Computed values

Calculations on ordered Ba0.5Sr0.5O [No. 129] with r2SCAN meta-GGA yield a density of 5.52 g/cm³, an energy relative to the most stable decomposition products of 29 meV atom⁻¹ and an E_coh of 5.22 eV atom⁻¹. With r2SCAN+rVV10, we obtain for the (11-20) surface of ScAlCO [P3m1] an E_vac − E_VBM (slab's XC functional) of 4.30 eV and an EA (slab functional) of 2.86 eV.